DFT results

## Sr₆ScGaB₆O₁₈ in R-3, (11-20) surface plane, outermost layer SrO, subsurface Sr
r2SCAN results
surface formation energy: 1.0 J/m^2

## ZnSnSbAs in I-42d, chemically disordered alloy
r²SCAN+rVV10 results
energy of mixing: 18.9 meV atom⁻¹
regular-solution coefficient of the mixing energy: 0.151 eV per shared site
calculated density: 5.66 g/cc
volume expansion relative to Vegard's rule: 0.0 %

## PdLi₂O₂ in Immm, O vacancy defect, in the growth that favours it most
r²SCAN with HSE06 band edges results
remark: further charges may be stable
defect formation energy ΔHD,q (q = +1, EF = EV): 1.98 eV
defect formation energy ΔHD,q (q = 0, EF = EV): 1.77 eV
defect formation energy ΔHD,q (q = -1, EF = EV): 4.22 eV

## Co₂CaSi₂ in I4/mmm, (001) surface plane, outermost layer half a layer of Ca, subsurface Si
r2SCAN results
directionally averaged tensile surface stress: 0.6 N/m

## Sn₂GaInBa₃ in Imm2, (011) surface plane, outermost layer Ba, subsurface Sn and In
r2SCAN results
work function Φ: 2.4 eV

## Ru₂TaSc in P4/mmm, (100) surface plane, outermost layer half a layer of Ru, subsurface ScTa
r2SCAN results
outward shift δz of outer Ru atoms with respect to mid-slab: -0.28 angstrom

## Al₄Ba₃O₉ in P-1, (100) surface plane, outermost layer BaO, subsurface Ba, from the bulk band edges
HSE06 results
conduction band minimum below the vacuum level: 0.2 eV

## SrTiB₂O₆ in R-3, (01-12) surface plane, outermost layer half a layer of O, subsurface B, O, half a layer of O and SrTi, from the bulk band edges
r2SCAN results
conduction band minimum below the vacuum level: 4.0 eV